First-principles data

compound & case & functional & remark & zinc-67 quadrupolar coupling C_Q [MHz] & quadrupolar asymmetry \\
\hline
InGaZnO$_4$ (amorphous, low density, 5.53 g/cm³) & Zn atom (bonded to 4 O at 1.92 to 2.03 Å), pristine, quenched model 4 & r²SCAN & such values missed their lab check; a learned potential made the glass; the sign means little, as η is near 1 & -12.9 & 0.92 \\